Calculated properties

crystal & space group & case & method & remark & result \\
\hline
Ge$_2$Si$_3$C$_3$ & P3m1 & +4.5% shear strain between [11-20] and [1-100] & r²SCAN & - & density of states within about 0.2 eV of the Fermi energy 0.218 states/eV per atom; E$_{strain}$ 9.560 meV/atom; σ$_{shear}$ 5.189 GPa \\
RuTiAl & I4mm & - & r²SCAN & - & density of states within about 0.2 eV of the Fermi energy 0.359 states/eV per atom; mean magnitude of the group velocity on the Fermi surface 2.797 10⁵ m/s; spin polarization ratio near the Fermi energy 36.05 %; highest spin magnetic moment among all atomic sites 0.633 Bohr magnetons \\
1T-palladium diselenide & - & at 4 GPa & r2SCAN+D3(BJ) & - & density of states within about 0.2 eV of the Fermi energy 0.386 states/eV per atom; mean magnitude of the group velocity on the Fermi surface 5.874 10⁵ m/s \\
Hf$_3$NbC$_2$N$_2$ & P4mm & - & BEEF-vdW & - & density of states within about 0.2 eV of the Fermi energy 0.271 states/eV per atom \\
NiCuSb2 & P-3m1 & -1% biaxial strain in the (11-20) plane & TPSS & - & density of states within about 0.2 eV of the Fermi energy 0.376 states/eV per atom; mean magnitude of the group velocity on the Fermi surface 7.456 10⁵ m/s \\
InGaPSb & P3m1 & -1% biaxial strain in the (0001) plane & PBEsol+SOC & - & density of states within about 0.2 eV of the Fermi energy 0.160 states/eV per atom; mean magnitude of the group velocity on the Fermi surface 3.427 10⁵ m/s \\
BaNi & P6$_3$/mmc & - & v2-sregTM & - & density of states within about 0.2 eV of the Fermi energy 0.803 states/eV per atom \\
Ti$_3$NiN & Cmcm & - & r²SCAN & - & density of states within about 0.2 eV of the Fermi energy 0.576 states/eV per atom \\
Pt$_3$Ag & Cmmm & - & HSE06 & - & density of states within about 0.2 eV of the Fermi energy 0.609 states/eV per atom; mean magnitude of the group velocity on the Fermi surface 6.208 10⁵ m/s \\
ZrCuSiP & P4/nmm & - & LDA & - & density of states within about 0.2 eV of the Fermi energy 0.165 states/eV per atom \\
Ti$_3$S$_5$Te & P31m & - & r2SCAN+rVV10 & - & density of states within about 0.2 eV of the Fermi energy 0.152 states/eV per atom \\
RuPt & P4/mmm & - & HISS & - & density of states within about 0.2 eV of the Fermi energy 0.933 states/eV per atom; mean magnitude of the group velocity on the Fermi surface 6.170 10⁵ m/s \\
LaScS2 & R3m & - & AM05 & - & density of states within about 0.2 eV of the Fermi energy 0.348 states/eV per atom \\
Y3Rh2Ag & P4/mmm & on the lattice of Sc3Rh2Ag & rev-vdW-DF2 & - & density of states within about 0.2 eV of the Fermi energy 0.572 states/eV per atom \\
V$_5$Pb & Cmmm & - & LDA & - & density of states within about 0.2 eV of the Fermi energy 0.929 states/eV per atom \\
LaAu$_2$Ag$_2$ & I4/mmm & - & SOGGA & - & density of states within about 0.2 eV of the Fermi energy 0.410 states/eV per atom \\
HfV2C & Cmmm & on the lattice of HfTi2C & HSE06 & doubtful: the cells may be in different spin or electronic states, so their differences needn't come from the stated change & density of states within about 0.2 eV of the Fermi energy 0.399 states/eV per atom \\
L12 PtCu$_3$ & - & -1.2% biaxial strain in the (001) plane & r²SCAN & - & density of states within about 0.2 eV of the Fermi energy 0.432 states/eV per atom; E$_{strain}$ 1.843 meV/atom; average in-plane normal stress (+ tensile, − compressive) -2.181 GPa \\
Ni$_5$Al$_3$ & Cmmm & +2% biaxial strain in the (100) plane & LDA (VWN) & - & density of states within about 0.2 eV of the Fermi energy 0.525 states/eV per atom \\
Pt$_2$Rh & P$\bar{3}$m1 & - & HSE06 & - & density of states within about 0.2 eV of the Fermi energy 1.319 states/eV per atom; mean magnitude of the group velocity on the Fermi surface 4.488 10⁵ m/s \\
B2 PdCu & Pm$\bar{3}$m & - & PBEsol & - & density of states within about 0.2 eV of the Fermi energy 1.036 states/eV per atom; mean magnitude of the group velocity on the Fermi surface 3.029 10⁵ m/s \\
RhNiAl$_2$ & Cmmm & - & r²SCAN & - & density of states within about 0.2 eV of the Fermi energy 0.518 states/eV per atom; mean magnitude of the group velocity on the Fermi surface 5.162 10⁵ m/s; orientationally averaged unscreened plasma frequency 6.010 eV; directionally averaged resistivity–mean free path product 8.596 10⁻¹⁶ Ω m² \\
PtRh$_3$ & Cmmm & - & r²SCAN & - & density of states within about 0.2 eV of the Fermi energy 1.478 states/eV per atom; mean magnitude of the group velocity on the Fermi surface 4.140 10⁵ m/s; Hill shear modulus 140.8 GPa; VRH-averaged elastic modulus E 361.8 GPa; ν$_{VRH}$ 0.285; longitudinal sound velocity v$_l$ (polycrystalline) 5.629 km/s \\
Ir$_2$B$_3$ & P6$_3$/mmc & - & PBEsol & - & density of states within about 0.2 eV of the Fermi energy 0.227 states/eV per atom \\
Nb2AlN & R-3m & - & HSE06 & - & density of states within about 0.2 eV of the Fermi energy 0.511 states/eV per atom; mean magnitude of the group velocity on the Fermi surface 3.463 10⁵ m/s; single-crystal elastic constant C11 309.4 GPa; single-crystal elastic constant C12 164.3 GPa; single-crystal elastic constant C13 127.0 GPa; single-crystal elastic constant C33 376.4 GPa \\
Sc$_2$PdAl$_6$ & P$\bar{3}$m1 & - & OFR2 & - & density of states within about 0.2 eV of the Fermi energy 0.474 states/eV per atom \\
Hg$_5$S$_4$Se & I4/mmm & on the lattice of Pb5S4Se & HSE06 & - & density of states within about 0.2 eV of the Fermi energy 0.511 states/eV per atom \\
Ru3Cu2Ag & P3m1 & - & r2SCAN+rVV10 & - & density of states within about 0.2 eV of the Fermi energy 0.862 states/eV per atom; spin polarization ratio near the Fermi energy -3.64 %; highest spin magnetic moment among all atomic sites 1.044 Bohr magnetons \\
Fe$_3$Pt$_3$Sb$_2$As & P$\bar{6}$ & on the lattice of Fe3Ni3Sb2As & r2SCAN+rVV10 & - & density of states within about 0.2 eV of the Fermi energy 0.464 states/eV per atom; spin polarization ratio near the Fermi energy -21.15 %; highest spin magnetic moment among all atomic sites 2.711 Bohr magnetons \\
PdZn$_2$ & Fm$\bar{3}$m & on the lattice of PdAl2 & HSE06 & - & density of states within about 0.2 eV of the Fermi energy 0.267 states/eV per atom; mean magnitude of the group velocity on the Fermi surface 12.71 10⁵ m/s \\
Ta$_2$Se$_5$ & Cmmm & - & optB86b-vdW & - & density of states within about 0.2 eV of the Fermi energy 0.598 states/eV per atom \\
LaNi3Si & P4mm & - & revTPSS & - & density of states within about 0.2 eV of the Fermi energy 0.797 states/eV per atom \\